DFT results

NdMgCu4 in F-43m, (110) surface
functional: r2SCAN meta-GGA
E_surf: 1.4 J/m²

Dy3Co3Cu in Cmcm
functional: r2SCAN meta-GGA
shear modulus G: 34 GPa
Young modulus: 90 GPa

CdZnGe2Sb4 in I-4
functional: r2SCAN meta-GGA
volumetric mass density: 5.60 g/cc
formation energy ΔE_cp relative to the most competing phases: 33 meV/atom
E_coh: 2.59 eV atom⁻¹

W2AlSi3(110) surface in P4mm
functional: r2SCAN meta-GGA
E_surf: 2.4 J/m²